Crystal & System & Functional & Remark & Free-surface segregation energy, ΔE_seg^FS, relative to interstitial solute in bulk Al, for the lowest-energy site on either fracture surface (negative = segregation favored) [eV] \\
\hline
O at the Σ3 (112)[1-10] symmetric tilt grain boundary in fcc Al & one solute atom per 0.78 nm² & r2SCAN & not checked against measurements & -0.84 \\